Simulation summary

## α-cristobalite SiO₂(101) surface with 4.9 single silanols/nm², etch step (*O)3SiBr + H2O(g) → (*O)3Si(OH) + HBr(g) (H2O replacing Br), 1.63 nm² cell
rev-vdW-DF2//r2SCAN+rVV10 results
remark: r2SCAN+rVV10 missed its lab check on barriers; a higher saddle may lie on the way
ΔE‡ relative to the adsorbed reactants: 0.95 eV
transition-state energy minus the sum of the isolated reactant energies: 0.36 eV
energy barrier for the back reaction from the adsorbed product complex: 0.97 eV

## Si(111), with one H on each top Si atom, etch step (*Si)GeBr3 + H(g) → *Si• + GeHBr3(g) (H• breaking the last Ge-Si back bond, from the Ge side), 1.15 nm² cell
r2SCAN+rVV10 results
remark: this method missed its lab check on barriers; its electronic state is in doubt; semilocal DFT tends to lower or remove radicals' barriers; the saddle covers only a later part of the step
transition-state energy relative to the initial state of the path: 0.19 eV
overall barrier height with desorption, max(Ej − Ei) for state j after state i: 0.35 eV